First-principles data

FeTiO3F in Cc, transition: Néel by HSE06 fit to orders, Monte Carlo -> Néel point from a fit to magnetic orders with the HSE06 hybrid functional 247 K